Calculated properties

Q: What does PET-OMat-S (machine-learned potential) give for TiWO5 [#31] (sheared by +3.6% between the [100] and [001] axes)?
A: The E(ε) − E(0) is 1.073 meV per atom and the shear stress is 0.700 GPa.

Task: estimate the PET-OMAD-S (machine-learned potential) result for A15 Mo3Al [Pm-3n] (-2.4% biaxial strain in the (001) plane).
Answer: E(ε) − E(0) 29.36 meV per atom and avg. in-plane stress (+ = tension) -13.85 GPa

Task: estimate the DFT (PBE) result for BaAg2SnSe4 [#23] (uniaxially strained by -3% along [001]).
Answer: E(ε) − E(0) 2.368 meV per atom and longitudinal stress in uniaxial tension (+) or compression (−) -0.853 GPa

Task: estimate the PET-MAD-S 1.6 (machine-learned potential) result for AuCu3Sn4 [#12] ((001) biaxial strain, ε = -1.5%).
Answer: E(ε) − E(0) 3.669 meV per atom and avg. in-plane stress (+ = tension) -2.035 GPa